Calculated properties

amorphous SiO2 with 4.1 OH per nm², reaction (O)2ZrCl2* + H2O → (O)2ZrCl(OH)* + HCl (co-reactant's ligand exchange; following O-H* + ZrCl4 → O-ZrCl3* + HCl and then O-H* + O-ZrCl3* → (O)2ZrCl2* + HCl; the grafted Zr is bonded to two O and one OH of the surface), 1.45 nm² cell / r2SCAN+rVV10 (remark: one patch of a glass that a learned potential made; so low a frequency is only rough) / lower bound on the imaginary barrier frequency ω‡: 140 cm^-1
(2×1)-reconstructed Ge(100) surface with each dimer atom capped by a single H, etch step Br2(g) → Br (on a further H) + Br (on the site's own Ge and its neighbour Ge), with the surface's Ge-Ge (the named bond) and Ge-H parted, which frees HBr (the first reaction of Br2 near the Ge-Ge dimer bond of (*Ge)2(*GeH)GeBr), simulation box with 1.28 nm² in-plane area / r2SCAN+rVV10 (remark: so low a frequency is only rough) / TS imag. freq. (lower limit): 43 cm^-1